Computed values

Crystal, Space group, Method, Density [g/cm³], Energy above competing phases [meV/atom], States at Fermi level [per eV per atom]
SnZr₂, P6₃/mmc, PBEsol, 7.79, 16, 0.32